DFT-r2SCAN predicts that SrHgF6 (R-3m) has an electron density-of-states effective mass of 14 m_0, a conduction band effective density of states N$_c$ at room temperature of 1.3e+21 cm⁻³, a ΔE to next CB (same spin) of 0.00 eV, an effective mass (holes) of 1.7 m_0, a valence-band density-of-states effective mass of 11 m_0 and an effective density of states in the valence band at room temperature of 9.5e+20 cm⁻³.
DFT-r2SCAN gives Cu$_3$In$_3$O$_8$ (P2$_1$/c) an electron density-of-states effective mass of 10 m_0, a conduction band effective density of states N$_c$ at room temperature of 8e+20 cm⁻³, a ΔE to next CB (same spin) of 0.00 eV, an effective mass (holes) of 6.5 m_0, a valence-band density-of-states effective mass of 9.4 m_0 and an effective density of states in the valence band at room temperature of 7.2e+20 cm⁻³.
DFT-r2SCAN gives CaAl$_2$O$_4$-II an electron density-of-states effective mass of 0.43 m_0, a conduction band effective density of states N$_c$ at room temperature of 7.2e+18 cm⁻³, an energy difference between the first and second conduction bands of 1.50 eV, an effective mass (holes) of 42 m_0, a valence-band density-of-states effective mass of 23 m_0 and an effective density of states in the valence band at room temperature of 2.7e+21 cm⁻³.
r2SCAN+rVV10 predicts that Ba$_6$PtS$_5$ (C2/m) has an electron density-of-states effective mass of 3.2 m_0, a conduction band effective density of states N$_c$ at room temperature of 1.5e+20 cm⁻³, an energy difference between the first and second conduction bands of 0.16 eV, an effective mass (holes) of 2.0 m_0, a valence-band density-of-states effective mass of 9.8 m_0 and an effective density of states in the valence band at room temperature of 7.7e+20 cm⁻³.
DFT-r2SCAN gives Zn$_4$V$_2$O$_9$ (P$\bar{3}$c1) an electron density-of-states effective mass of 1.6 m_0, a conduction band effective density of states N$_c$ at room temperature of 5.1e+19 cm⁻³, an energy difference between the first and second conduction bands of 0.00 eV, an effective mass (holes) of 1.8 m_0, a valence-band density-of-states effective mass of 4.2 m_0 and an effective density of states in the valence band at room temperature of 2.2e+20 cm⁻³.
r2SCAN+U gives FrCuVF6 (Imma) an electron density-of-states effective mass of 7.0 m_0, a conduction band effective density of states N$_c$ at room temperature of 4.6e+20 cm⁻³, a ΔE to next CB (same spin) of 2.41 eV, an absolute energy difference between the majority- and minority-spin conduction band edges of 0.12 eV, an effective mass (holes) of 6.4 m_0 and a valence-band density-of-states effective mass of 5.0 m_0.
r2SCAN+rVV10 predicts that Pb$_6$SeS$_5$ (C2/m) has an electron density-of-states effective mass of 0.42 m_0, a conduction band effective density of states N$_c$ at room temperature of 6.9e+18 cm⁻³, an energy difference between the first and second conduction bands of 1.01 eV, an effective mass (holes) of 0.16 m_0, a valence-band density-of-states effective mass of 0.36 m_0 and an effective density of states in the valence band at room temperature of 5.5e+18 cm⁻³.
DFT-r2SCAN predicts that TlTaSi$_3$O$_9$ (P$\bar{6}$c2) has an electron density-of-states effective mass of 10 m_0, a conduction band effective density of states N$_c$ at room temperature of 8.1e+20 cm⁻³, an energy difference between the first and second conduction bands of 0.00 eV, an effective mass (holes) of 3.5 m_0, a valence-band density-of-states effective mass of 5.5 m_0 and an effective density of states in the valence band at room temperature of 3.2e+20 cm⁻³.